Calculated properties

| Compound | Space group | Case | Theory | Remark | DOS near E_F (about ±0.2 eV) [states/eV per atom] |
|---|---|---|---|---|---|
| BaCaZn | P4/mmm | (110) slab, 5.5 Å slab | SOGGA | doubtful | 1.177 |